Formula & Symmetry & Theory & Bulk modulus [GPa] \\
\hline
Zr$_{3}$Re$_{10}$N$_{20}$ & No. 58 & r2SCAN & 233 \\